Task: estimate the LDA result for SiH8 (I-4m2) (at 0.5 GPa).
Answer: directionally averaged hole effective mass (harmonic mean) 1.204 m0